Within HSE06-D3(BJ)//r2SCAN+rVV10, the reaction O-H* + Hf(MeCp)2Me2 → O-Hf(MeCp)Me2* + MeCpH (Hf(MeCp)2Me2 = dimethylbis(methylcyclopentadienyl)hafnium) at a full inhibitor layer of acetic acid (bound by AcOH + OH* → C2H3O2* + H2O; 6.7 per nm²), less one molecule per cell, on a-HfO₂ with a surface OH coverage of 6.7 per nm² (1.19 nm² cell) (remark: not checked against measurements; a higher saddle may lie on the way; a surface atom is drawn up, over an unknown barrier; from a constrained structure, not a true saddle; one patch of a glass that a learned potential made; the true top may be higher) is found to have a transition-state level, with the zero of energy at the separated reactants of 1.69 eV, an activation energy from the adsorbed state of 2.52 eV and a ΔE‡ shift of the TS level by the inhibitor (inhibited − uninhibited, best site on each) of 1.86 eV. Within ωB97M-V//ωB97X-D3(BJ), gaseous Mo(CO)3(CNMe) (name: tricarbonyl(methyl isocyanide)molybdenum) is found to have a C 2p character of the excess-electron orbital in the relaxed anion of 48 %, a Mo 4d character of the excess-electron orbital in the relaxed anion of 17 %, a Mo 5s character of the excess-electron orbital in the relaxed anion of 8 %, a N 2p character of the excess-electron orbital in the relaxed anion of 7 %, an O 2p character of the excess-electron orbital in the relaxed anion of 6 % and a proportion of the added electron's orbital lying outside the occupied shells of the free atoms at the optimized anion geometry of 8 %. Within RPBE//rev-vdW-DF2, the reaction Al(N(CH3)2)2Cl* → Al(N(CH3)2)2* + Cl* on Al/Rh-terminated RhAl(110) (remark: this method puts whole depositions too far uphill) is found to have a ΔE_r (each adsorbed species calculated separately) of 0.23 eV. gaseous SiH2=NH (name: silanimine) was studied in CCSD(T)//ωB97X-D3(BJ), where its vertical ionization energy equals 9.98 eV, its adiabatic IE equals 9.24 eV and its electron affinity E(optimized neutral) − E(optimized anion) equals 0.39 eV. gaseous InHF (name: fluorohydridoindium) was studied in ωB97M-V//ωB97X-D3(BJ), where its In 5p character of the excess-electron orbital in the relaxed anion equals 38 %, its In 5s character of the excess-electron orbital in the relaxed anion equals 30 %, its H 1s character of the excess-electron orbital in the relaxed anion equals 23 %, its F 2p character of the excess-electron orbital in the relaxed anion equals 5 % and its RMS radius of the excess-electron orbital in the relaxed anion equals 2.1 angstrom. Within r2SCAN + Landauer transport, the N-terminated rock-salt TiN(111) / C11b MoSi2(110) junction (listed from the bottom up, matched at 7:3 surface cells, strained by up to 0.6%, each crystal's close-packed rows turned from the last one's by 19°) (remark: this method missed its lab check on sharp joins of pure metals; an idealized interface; sensitive to the cell, as the crystal has few channels) is found to have a specific resistance of 11.9 fΩ m², a ⟨R⟩ for electrons incident from the bottom TiN of 95.4 %, a R̄ for electrons incident from the upper MoSi₂ of 47.2 % and a Landauer conductance per unit area of 0.05990 ×10¹⁵ S/m². gaseous YCl (name: yttrium monochloride) was studied in binary-encounter-Bethe (BEB) theory on Hartree-Fock orbitals with an ωB97M-V threshold (remark: not checked against measurements; Hartree-Fock's electronic state may differ from DFT's), where its total electron impact ionisation cross-section at 50 eV equals 9.21 Å², its total electron impact ionisation cross-section at 70 eV equals 8.95 Å², its total electron impact ionisation cross-section at 100 eV equals 8.18 Å², its total electron impact ionisation cross-section at 200 eV equals 6.01 Å², its total electron impact ionisation cross-section at 500 eV equals 3.36 Å² and its total electron impact ionisation cross-section at 1000 eV equals 2.00 Å². Within r2SCAN+rVV10 with HSE06 band edges, the point defect C_{Ge} in Ge₄Se₃S (P1̄, #2) (an ordered alloy, on the 2i site with 3 Se neighbours at a mean 2.55 Å, in the growth that favours it most, with chemical potentials relative to the elements of 0 eV for C and 0 eV for Ge) (remark: not checked against measurements) is found to have a formation energy in the +2 charge state with the Fermi level at the valence band maximum of 3.41 eV, a formation energy in the +1 charge state with the Fermi level at the valence band maximum of 3.54 eV, a formation energy in the 0 charge state with the Fermi level at the valence band maximum of 4.08 eV and a ΔH_f (E_F = E_VBM + E_g/2) of 4.08 eV. gaseous Ge2 (name: digermanium) was studied in ωB97M-V//ωB97X-D3(BJ), where its ΔE_relax (cation, neutral geometry → cation geometry) equals -0.01 eV and its E(anion, optimized) − E(anion, neutral geometry) equals -0.04 eV. Within ωB97M-V//r2SCAN+rVV10, the etch step (*Ge)(*Si)(*SiH)SiF + HF(g) + H2O(g) → (*Si)(*SiH)SiF2 + *GeH + H2O(g) (HF breaking the Si-Ge back bond, with H2O as the proton's relay; Ge in place of one of the site's Si neighbours) on Si(100)-(2×1), with one H on each dimer atom (1.18 nm² cell) (remark: r2SCAN+rVV10 missed its lab check on barriers; a higher saddle may lie on the way; the saddle covers only a later part of the step) is found to have an activation barrier relative to the adsorbed state of 1.28 eV and a relative energy of the transition state, with the separated reactants as zero of 0.42 eV. Within DFT (r2SCAN), a free-standing 0.7 nm thick (10-10) film of Ru (P6₃/mmc, #194) (6 atomic layers, both faces Ru-terminated and cut 0.78 Å above the next layer, 300 K, current along [1-210]) (remark: not checked against measurements; magnetic here, unlike the bulk, perhaps spuriously; functionals differ widely on its moments) is found to have a conductance per unit width in the ballistic limit of 14.8 G₀/nm, a conductance per unit cross-section in the ballistic limit of 1.62 ×10¹⁵ S/m², a (G_bal/A)/(G_bal/A)_bulk of 1.11, a σ/σ_bulk (same constant τ) of 0.820 and a percentage of ballistic conductance carried by majority-spin electrons of 50 %. Within r2SCAN on HSE06 geometries, Oᵢ–N_{C} in 4H-SiC (P6₃mc, #186) (4H polytype, charge 0, spin 1/2, on the quasi-cubic site of C, about Cs symmetry, nucleus: C with 4 Si at 1.88 to 1.91 Å, 3.51 Å from the atom with the most spin, mean of 2 alike) (remark: this charge is never the stable one) is found to have a net unpaired spin inside the atomic Voronoi polyhedron of 0.004 electrons.